DFT results

a-InGaZnO₄ (cooling rate 3 K/ps), O atom (bonded to 2 In and 2 Ga at 1.88 to 2.35 Å), defect-free quenched configuration #6 by LAK on r2SCAN geometries (remark: such values missed their lab check; a learned potential made the glass) → quadrupole coupling C_Q of ¹⁷O 2.46 MHz
amorphous In-Ga oxide (In:Ga = 2:1), O atom (bonded to 3 In; 2.07 Å from the defect) at an O vacancy holding two H (charge +2; as one H on metal and a hydroxyl; the missing O was bonded to 4 In; nearest metals In at 2.1 Å, In at 2.2 Å, In at 2.5 Å, In at 2.6 Å and Ga at 3.6 Å) by LAK on r2SCAN geometries (remark: such values missed their lab check; a learned potential made the glass) → quadrupole coupling C_Q of ¹⁷O 5.51 MHz
amorphous InGaZnO_x (In/Ga/Zn molar ratio 3/2/1), O atom (bonded to 1 Ga and 2 Zn at 1.82 to 1.93 Å), defect-free quenched configuration #4 by r2SCAN with semicore states (remark: such values missed their lab check; a learned potential made the glass) → quadrupole coupling C_Q of ¹⁷O -3.87 MHz
a-GaZnO (Ga:Zn = 5:1), O atom (bonded to 3 Ga and 1 Zn; to 3 Ga without the defect; 3.24 Å from the defect) at interstitial H (charge -1; as a hydroxyl; nearest metals Zn at 2.5 Å, Ga at 2.5 Å, Ga at 2.6 Å, Ga at 2.6 Å and Ga at 2.8 Å) by LAK on r2SCAN geometries (remark: such values missed their lab check; a learned potential made the glass; metals trap two of the electrons) → quadrupole coupling C_Q of ¹⁷O 3.56 MHz
a-InGaO (In:Ga = 1:1), O atom (bonded to 2 In and 1 Ga; 2.98 Å from the defect) at interstitial H (charge -1; as H on metal; nearest metals In at 1.8 Å, Ga at 2.9 Å, Ga at 3.0 Å, Ga at 3.2 Å and Ga at 3.3 Å) by LAK on r2SCAN geometries (remark: such values missed their lab check; a learned potential made the glass; usually not the lowest form at this charge) → quadrupole coupling C_Q of ¹⁷O 4.61 MHz
amorphous Ga-Zn oxide (Ga:Zn = 1:1), O atom (bonded to 3 Ga and 1 Zn; to 2 Ga and 2 Zn without the defect; 2.28 Å from the defect) at an O vacancy (charge +2; the missing O was bonded to 2 Ga and 1 Zn; nearest metals Ga at 2.0 Å, Ga at 2.1 Å, Zn at 2.1 Å, Ga at 2.2 Å and Ga at 3.2 Å) by LAK on r2SCAN geometries (remark: such values missed their lab check; a learned potential made the glass; includes a lasting rearrangement of the glass; the sign means little, as η is near 1) → quadrupole coupling C_Q of ¹⁷O -3.14 MHz
a-InGaO (In:Ga = 1:2), O atom (bonded to 2 In and 2 Ga; 2.80 Å from the defect) at an O vacancy holding one H (charge +1; as H on metal; the missing O was bonded to 2 In and 1 Ga; nearest metals Ga at 1.7 Å, In at 2.1 Å, In at 2.3 Å, Ga at 3.4 Å and Ga at 3.5 Å) by HSE06 on r2SCAN geometries (remark: such values missed their lab check; a learned potential made the glass) → quadrupole coupling C_Q of ¹⁷O 4.66 MHz
amorphous In-Ga-Zn oxide (In:Ga:Zn = 4:1:1), O atom (bonded to 2 In, 1 Ga and 1 Zn; 3.15 Å from the defect) at interstitial H (charge -1; as H on metal; nearest metals Zn at 1.7 Å, In at 1.8 Å, Ga at 2.8 Å, In at 3.3 Å and In at 3.4 Å) by HSE06 on r2SCAN geometries (remark: such values missed their lab check; a learned potential made the glass; usually not the lowest form at this charge) → quadrupole coupling C_Q of ¹⁷O -1.59 MHz
a-InZnO (In:Zn = 1:2), O atom (bonded to 1 In and 3 Zn at 1.99 to 2.30 Å), defect-free quenched configuration #6 by LAK on r2SCAN geometries (remark: such values missed their lab check; a learned potential made the glass) → quadrupole coupling C_Q of ¹⁷O -1.98 MHz
amorphous In-Ga-Zn oxide (In:Ga:Zn = 2:3:1), O atom (bonded to 1 In, 1 Ga and 1 Zn at 1.82 to 2.08 Å), defect-free, quenched sample 3 by r2SCAN with semicore states (remark: such values missed their lab check; a learned potential made the glass) → quadrupole coupling C_Q of ¹⁷O 4.50 MHz
a-GaZnO (Ga:Zn = 1:2), O atom (bonded to 1 Ga and 3 Zn; to 1 Ga and 2 Zn without the defect; 3.42 Å from the defect) at an O vacancy (charge +2; the missing O was bonded to 1 Ga and 2 Zn; nearest metals Zn at 1.7 Å, Ga at 2.6 Å, Zn at 3.1 Å, Zn at 3.2 Å and Ga at 3.3 Å) by LAK on r2SCAN geometries (remark: such values missed their lab check; a learned potential made the glass; the sign means little, as η is near 1) → quadrupole coupling C_Q of ¹⁷O -3.27 MHz
amorphous InGaZnO_x (In/Ga/Zn molar ratio 2/1/3), O atom (bonded to 1 Ga and 2 Zn at 1.79 to 1.96 Å), defect-free quenched configuration #7 by LAK on r2SCAN geometries (remark: such values missed their lab check; a learned potential made the glass) → quadrupole coupling C_Q of ¹⁷O 4.47 MHz